First-principles data

With TASK, we obtain for an N vacancy near the interface of Si4O5N2 on Si(001) (0.6 Å into the Si from interface 1, at a site bonded to 3 Si) (remark: one site in one model; the carrier is trapped on other atoms nearby; the same calculation in HSE06 missed its lab check) an effective correlation energy U (negative for negative-U behavior), charge state 0 of 0.38 eV.